At the PBEsol level, Na2GeBrCl3 (Amm2, no. 38) shows a mean electronic relative permittivity of 3.445 and a long-wavelength refractive index (mean over directions) of 1.856.

At the r2SCAN+D3(BJ)-ATM level, beta-CuCNS (P6_3mc, no. 186) (biaxial ε∥ = +1%, (10-10) plane) shows a mean electronic relative permittivity of 4.567 and a long-wavelength refractive index (mean over directions) of 2.137.

According to r2SCAN+D3(BJ), Pt2RbSe3 (R-3m, no. 166) (remark: doubtful) has a mean electronic relative permittivity of 8.690 and a long-wavelength refractive index (mean over directions) of 2.948.

According to r2SCAN, MgSbO3 (R-3, no. 148) (using the MgBiO3 cell parameters) has a mean electronic relative permittivity of 5.141, a long-wavelength refractive index (mean over directions) of 2.267 and a birefringence (extraordinary less ordinary index) of -0.059.